Calculated properties

Formula, Space group, System, Functional, Remark, Result
the asymmetric 82° grain boundary (-1 3 -2)/(-1 0 1) in C54 TiSi2, -, with a the shortest axis and c the longest, r2SCAN + Landauer transport, this method missed its lab check on pure metals' clean boundaries; a lower structure may exist; a form of nearly equal energy has another resistance, specific resistance 2.01 fΩ m²; mean electron reflection probability (incident from the (-1 3 -2) grain) 55.6 %; mean electron reflection probability (incident from the (-1 0 1) grain) 56.7 %; Landauer conductance per area 0.2795 ×10¹⁵ S/m²
wurtzite AlN:Ge with 12.5% cation-site substitution and 4.17% of cation sites vacant for charge compensation, -, "zero external stress, single Al₄₀Ge₆N₄₈ SQS cell, concerted ferroelectric switching via layered hexagonal geometry", HSE06 on r2SCAN+rVV10 geometries, -, calculated band gap (at the transition state) 3.8 eV
N on O's site in amorphous Ga2O3, -, "at an O site originally bonded to Ga at 1.81 Å, Ga at 1.87 Å, Ga at 1.92 Å, Fermi level at the conduction band minimum, against ½N2 and ½O2", DFT-HSE06, "a learned potential made the glass; not checked against measurements, and a related check on crystals missed; one site in one model", formation energy (charge +1) 6.56 eV; formation energy (charge -1) 3.13 eV
Zr, P63/mmc, dissolved Mo, DFT-r2SCAN, this method missed its lab check on differences between solutes; this route is in doubt, "equilibrium activation energy of diffusion by vacancies, from its most stable site 2.77 eV"
zinc-blende AsIn, F-43m, "O_{As} defect, q = +1, n_def = 1 × 10²⁰ cm⁻³, no scattering by free carriers", HSE06 (partly with r2SCAN force constants) + T-matrix and Boltzmann transport, the same calculation in r2SCAN missed its lab check on dopants that give free carriers; the defect's scattering is probably a little low, lattice thermal conductivity at 300 K (free paths limited by boundaries to 20 nm) 2.59 W/(m K); lattice thermal conductivity at 300 K (free paths limited by boundaries to 100 nm) 4.51 W/(m K); lattice thermal conductivity at 300 K (free paths limited by boundaries to 1000 nm) 6.65 W/(m K)
gaseous CH2CHCHCH, -, -, ωB97M-V//ωB97X-D3(BJ), not checked against measurements, adiabatic electron affinity 1.14 eV
bare Mo(110) slab, -, "inhibitor layer of benzaldehyde (bound by benzaldehyde → C7H5O* + ½ H2), in-plane cell area 1.54 nm²", rev-vdW-DF2//r2SCAN+rVV10, r2SCAN+rVV10 missed its lab check on layers' densities and losses, reaction energy per added molecule (from 0 to 0.7 per nm²) -3.75 eV; reaction energy per added molecule (from 0.7 to 1.3 per nm²) -3.57 eV; reaction energy per added molecule (from 1.3 to 2 per nm²) -3.35 eV; reaction energy per added molecule (from 2 to 2.6 per nm²) -1.67 eV
appearance of Cl⁺ from gaseous GeCl(OH) under electron impact (co-products: Ge(OH) + 2 e⁻), -, -, ωB97M-V//ωB97X-D3(BJ), not checked against measurements, thermochemical threshold energy at 0 K 17.29 eV